Task: estimate the r2SCAN+rVV10 result for Cd<sub>6</sub>S<sub>3</sub>Se<sub>2</sub>Te [P3m1].
Answer: atomic volume 27.6 Å^3/atom

Q: What does GGA-PBEsol give for SnMnRb<sub>2</sub>S<sub>4</sub> [I-42m]?
A: The atomic volume is 25.8 Å^3/atom.

Task: estimate the r2SCAN meta-GGA result for PbSr<sub>4</sub>Te<sub>5</sub> [I4/m].
Answer: atomic volume 37.2 Å^3/atom

Q: What does GGA-PBEsol give for SnTiLi<sub>4</sub>N<sub>4</sub> [C2/m]?
A: The atomic volume is 9.4 Å^3/atom.

Q: What does r2SCAN meta-GGA give for Zr3Ti5N4 [Imm2]?
A: The atomic volume is 13.7 Å^3/atom.

Q: What does r2SCAN meta-GGA give for MoV<sub>3</sub>O<sub>6</sub> [R3] (remark: doubtful)?
A: The atomic volume is 10.2 Å^3/atom.

Q: What does rev-vdW-DF2 give for CaAu<sub>2</sub>GeSe<sub>2</sub>Te<sub>2</sub> [C2] (remark: doubtful: it relaxed to a cell whose proportions differ from the given one's by over 8%)?
A: The atomic volume is 29.0 Å^3/atom.

Q: What does SCAN give for MgYLu2O [P4/mmm]?
A: The atomic volume is 20.9 Å^3/atom.

Task: estimate the HSE06 hybrid DFT result for In<sub>3</sub>N<sub>2</sub>P [P3m1] (uniaxial [11-20] strain of +1%).
Answer: atomic volume 18.5 Å^3/atom

Q: What does GGA-PBEsol give for Ir<sub>2</sub>RuSi<sub>2</sub> [P-3m1]?
A: The atomic volume is 13.9 Å^3/atom.

Q: What does r2SCAN meta-GGA give for Zr4Nb4Sn3Ge [Amm2]?
A: The atomic volume is 20.6 Å^3/atom.

Q: What does HSE06 hybrid DFT give for CsCl-type CoSi [Pm-3m]?
A: The atomic volume is 10.5 Å^3/atom.